Computed values

According to SevenNet-l3i5 (machine-learned potential), LiRu3C (Pm-3m) has a formation enthalpy of 0.21 eV per atom.
At the r2SCAN level, TiRuNi2Si5 (No. 156) shows a formation enthalpy of -0.44 eV per atom.
At the PET-OMat-S (machine-learned potential) level, RuRh2Al3 (No. 123) shows a formation enthalpy of -0.97 eV per atom.
According to LDA, TaNb2Mo3 (I4/mmm) (I4/mmm order with 67% unlike pairs) (remark: doubtful: it includes the strain energy of another functional's geometry) has a formation enthalpy of -0.14 eV per atom.